Calculated properties

r2SCAN+rVV10, for one domain at 0 K gives LiAl2Se3I (space group Cm) an absolute c-axis piezoelectric strain coefficient d_33 of 1.0 pC/N.